DFT results

formula & symmetry & method & result \\
\hline
Ca4PBiCl2 & P2/m & DFT-r2SCAN & hole effective mass mh* harmonically averaged over directions 0.453 m_0; largest normal-mode wavenumber at the simulation cell's Brillouin-zone center 262.7 cm-1 \\
orthorhombic ZrSc2Te4 & Cmmm & PET-OMat-S (machine-learned potential) & volume 28.1 Å3/atom \\